When Au/1H-MoS2 monolayer with one upper-face S monovacancy (one Au atom, no substrate) (saddle-point geometry for through-sheet diffusion) is calculated with r2SCAN+rVV10, the deformation energy of the sheet is 6.04 eV.

We ran r2SCAN+rVV10 on one Rh atom on suspended single-layer 1T-PtS2 with a closest-spaced pair of V_S, one per face (saddle-point geometry for through-sheet diffusion) and found that its deformation energy of the sheet is 2.44 eV.

We ran r2SCAN+rVV10 on one K atom on free-standing monolayer 1T-PtS2 with two S vacancies, one in each face and as close as they can be (at the transition state for passing through) and found that its deformation energy of the sheet is 3.33 eV.

We ran rev-vdW-DF2 on single Cr atom on freestanding 1H-TaS2 monolayer with an S divacancy formed by removing the top and bottom S atoms of one column (saddle-point geometry for through-sheet diffusion) and found that its deformation energy of the sheet is 1.78 eV.

We ran r2SCAN+rVV10 on one Mn atom on free-standing monolayer h-BN with a six-atom hole (one ring) whose 6 rim atoms each carry one H (at the transition state for passing through) and found that its deformation energy of the sheet is 1.56 eV.

We ran r2SCAN+rVV10 on one Pt atom on free-standing monolayer h-BN with a 21.8° tilt boundary of pentagons and heptagons, with B-B bonds (at the transition state for passing through) and found that its deformation energy of the sheet is 8.62 eV.

When one Ar atom on unsupported monolayer graphene containing a six-atom ring vacancy with substitutional N at its 6 edge sites (translocation transition state) is calculated with r2SCAN+rVV10, the deformation energy of the sheet is 0.02 eV and the net spin moment is 0.00 μB.

When Bi/1H-MoSe2 monolayer with one upper-face Se monovacancy (one Bi atom, no substrate) (saddle-point geometry for through-sheet diffusion) is calculated with r2SCAN+rVV10 (remark: the saddle is unconfirmed), the deformation energy of the sheet is 6.26 eV.

We ran r2SCAN+rVV10 on lone chromium atom on a free-standing one-layer GaS membrane with one missing S atom in the top face (saddle-point geometry for through-sheet diffusion) and found that its deformation energy of the sheet is 5.01 eV.

We ran r2SCAN+rVV10 on one Fe atom on free-standing monolayer 1H-MoTe2 with one Te vacancy in the upper face (at the transition state for passing through) and found that its deformation energy of the sheet is 0.97 eV.

We ran r2SCAN+rVV10 on single Ga adatom on a free-standing pristine 1T-PtS2 monolayer (saddle-point geometry for through-sheet diffusion) and found that its deformation energy of the sheet is 4.99 eV.

When one Ta atom on free-standing pristine monolayer 1H-MoSe2 (at the transition state for passing through) is calculated with r2SCAN+rVV10 (remark: the top is a crossing of two electronic states; the highest hop lies on one face, not in the crossing), the deformation energy of the sheet is 1.37 eV.